DFT results

HfSe2-supported HfSSe layer (S-Hf-Se upward) in AbC AcB registry, sites lettered from the bottom, anions in capitals, strained to a common lattice
functional: optB86b-vdW
remark: not checked against measurements; sensitive to the choice of valence shells
van der Waals gap (distance between facing atomic planes): 3.076 Å

a bilayer of GaSe-type GaInS2 (S-In-Ga-S from the bottom) on GaSe in AbbA BccB stacking, sites lettered from the bottom, anions in capitals, strained to a common lattice
functional: rev-vdW-DF2
remark: not checked against measurements; sensitive to the choice of valence shells
van der Waals gap (distance between facing atomic planes): 3.098 Å

bilayer of α-In2Se3-type In2Te3 (fourfold side down) in AbBcA CaAbC stacking, sites lettered from the bottom, anions in capitals
functional: optB86b-vdW
remark: not checked against measurements; rough, as the gap is nearly or fully closed; a layer's own planes slip at some shifts, so it may keep its form only by symmetry; sensitive to the choice of valence shells
van der Waals gap (distance between facing atomic planes): 3.212 Å

SnSSe/GaSe (top/bottom) heterobilayer, AbbA BcA, SnSSe layer sequence Se-Sn-S from below, sites lettered from the bottom, anions in capitals, strained to a common lattice
functional: rev-vdW-DF2
remark: not checked against measurements; sensitive to the choice of valence shells
van der Waals gap (distance between facing atomic planes): 3.156 Å

bilayer of PtSSe (Se-Pt-S from the bottom) on PtSSe (S-Pt-Se from the bottom) in AbC AcB stacking, sites lettered from the bottom, anions in capitals
functional: r²SCAN+rVV10
remark: not checked against measurements
van der Waals gap (distance between facing atomic planes): 3.096 Å
electrostatic potential difference (vacuum above minus vacuum below): 75.3 mV
interlayer shear mode frequency in the rigid-layer approximation: 16.4 1/cm
LB mode frequency (rigid-layer approximation): 25.4 1/cm
site-averaged interlayer electrostatic potential difference φ_upper − φ_lower: 68.1 mV
interlayer electron transfer (bottom to top): -2.42 ×10¹² cm⁻²

a bilayer of SnSSe (Se-Sn-S from the bottom) on ZrS2 in AbC AcB stacking, sites lettered from the bottom, anions in capitals, strained to a common lattice
functional: optB86b-vdW
remark: not checked against measurements; sensitive to the choice of valence shells
van der Waals gap (distance between facing atomic planes): 2.996 Å

PtSSe (S-Pt-Se from the bottom) on SnS2 bilayer in AbC AbC stacking, sites lettered from the bottom, anions in capitals, strained to a common lattice
functional: optB86b-vdW
remark: not checked against measurements; sensitive to the choice of valence shells
van der Waals gap (distance between facing atomic planes): 2.729 Å

ZrSSe (S-Zr-Se from the bottom) on PtSe2 bilayer in AbC AbC stacking, sites lettered from the bottom, anions in capitals, strained to a common lattice
functional: r²SCAN+rVV10
remark: not checked against measurements
van der Waals gap (distance between facing atomic planes): 2.988 Å
electrostatic potential difference (vacuum above minus vacuum below): -17.3 mV
interlayer shear mode frequency in the rigid-layer approximation: 17.7 1/cm
LB mode frequency (rigid-layer approximation): 30.0 1/cm
interlayer electron transfer (bottom to top): -1.02 ×10¹² cm⁻²

bilayer of H-MoSTe (S-Mo-Te from the bottom) in AbA BaB stacking, sites lettered from the bottom, anions in capitals
functional: DFT (LDA)
remark: not checked against measurements; rough, as the gap is nearly or fully closed
van der Waals gap (distance between facing atomic planes): 3.085 Å
electrostatic potential difference (vacuum above minus vacuum below): 2525.8 mV
interlayer shear mode frequency in the rigid-layer approximation: 21.0 1/cm
LB mode frequency (rigid-layer approximation): 33.8 1/cm